DFT results

[PBEsol] Fe3Al2 (space group Fdd2), (010) surface, 9.2 Å film: density of states within about 0.2 eV of the Fermi energy = 0.786 states/eV per atom, spin polarization P close to the Fermi level = -36.90 %, highest spin magnetic moment among all atomic sites = 2.378 μ_B
[r2SCAN] SnHf2S5Se, vanadium replacing Hf (next to 6 S) in a sheet, 1-in-6 replacement: valence band maximum below the vacuum level = 6.39 eV
[mTASK] orthorhombic ordered CdS0.6Se0.4(010) slab (space group Imm2), 10.5 Å thick film: valence band maximum below the vacuum level = 6.01 eV
[PBEsol] tetragonal Ru2NbZr (space group P4/mmm): density of states within about 0.4 eV of the Fermi energy = 0.966 states/eV per atom
[r2SCAN+rVV10] Cu2Sn3 (space group P63/mmc), (0001) surface, 12.6 Å film: workfunction = 4.36 eV
[PBEsol] Na2LaYTe3S (space group Pm): polycrystalline longitudinal sound velocity = 3.330 km s⁻¹, shear sound speed (polycrystalline) = 1.948 km s⁻¹, elastic Debye temperature θD = 206.8 K
[PBEsol] A15 IrCr3, Mg replacing Ir, doped with 12.5% magnesium: density of states within about 0.4 eV of the Fermi energy = 1.265 states/eV per atom
[HSE06] InTa3, (110) surface slab, ≈7 Å thick, In → Pb substitution at the outermost In sites: computed band gap = 0.00 eV